DFT results

1. orthorhombic Hf2TiNb4N7 (Imm2), [100], [001] shear strain component = +1.12%: DFT (PBEsol) density of states within about 0.4 eV of the Fermi energy 0.418 states/eV per atom, strain energy 1.050 meV per atom, shear stress component 2.835 GPa
2. rock-salt ZrN (Fm-3m): MS2 density of states within about 0.4 eV of the Fermi energy 0.315 states/eV per atom
3. orthorhombic NbW2MoSe8 (Pmm2), -1.5% (010) biaxial strain: r2SCAN+D3(BJ) (remark: doubtful: the average over energy may be far from the value at the Fermi level itself, and can even change the other way) density of states within about 0.4 eV of the Fermi energy 0.242 states/eV per atom
4. rock-salt VO (Fm-3m), +1.5% biaxial strain in the (110) plane: DFT (PBEsol) density of states within about 0.4 eV of the Fermi energy 0.656 states/eV per atom, largest local spin magnetic moment μ_spin 1.821 μB, strain energy 1.240 meV per atom, half-trace of the in-plane stress tensor (compression negative) 1.503 GPa
5. beta-Co: WC (remark: doubtful) density of states within about 0.4 eV of the Fermi energy 2.261 states/eV per atom
6. hexagonal TaNbC2 (P-6): DFT (PBEsol) density of states within about 0.4 eV of the Fermi energy 0.536 states/eV per atom
7. Co9PtNi2 (P4/mmm): DFT (PBEsol) density of states within about 0.4 eV of the Fermi energy 1.106 states/eV per atom, spin polarisation in the vicinity of the Fermi level -62.74 %, largest local spin magnetic moment μ_spin 1.644 μB
8. hexagonal TaW2MoS8 (P-6m2): DFT (LDA) density of states within about 0.4 eV of the Fermi energy 0.176 states/eV per atom
9. orthorhombic VCo2NiSi2 (Pmc21), +2.4% (001) biaxial strain: revPBE density of states within about 0.4 eV of the Fermi energy 0.925 states/eV per atom, spin polarisation in the vicinity of the Fermi level 16.75 %, largest local spin magnetic moment μ_spin 0.981 μB
10. cubic LaSi2 (P4132): DFT (PBEsol) density of states within about 0.4 eV of the Fermi energy 0.688 states/eV per atom
11. monoclinic TiTa2Nb3N6 (Cm): WC density of states within about 0.4 eV of the Fermi energy 0.352 states/eV per atom
12. trigonal WMoAl10 (P312), at 16 GPa: DFT (r2SCAN) density of states within about 0.4 eV of the Fermi energy 0.152 states/eV per atom
13. MnFe5Se6 (P-3m1), +2.4% biaxial strain in the (0001) plane: DFT (LDA) density of states within about 0.4 eV of the Fermi energy 1.095 states/eV per atom, spin polarisation in the vicinity of the Fermi level -19.39 %, largest local spin magnetic moment μ_spin 2.800 μB, half-trace of the in-plane stress tensor (compression negative) 0.786 GPa
14. Zr2Mo2InTe8 (Imm2), -0.5% biaxial strain in the (001) plane: DFT (PBE) density of states within about 0.4 eV of the Fermi energy 0.361 states/eV per atom, spin polarisation in the vicinity of the Fermi level -4.46 %, largest local spin magnetic moment μ_spin 0.123 μB, strain energy 0.455 meV per atom, half-trace of the in-plane stress tensor (compression negative) -0.393 GPa
15. orthorhombic Ta2NbCN2 (Imm2): DFT (PBE) density of states within about 0.4 eV of the Fermi energy 0.239 states/eV per atom
16. orthorhombic VCoSi (Pnma): DFT (PBE) density of states within about 0.4 eV of the Fermi energy 0.802 states/eV per atom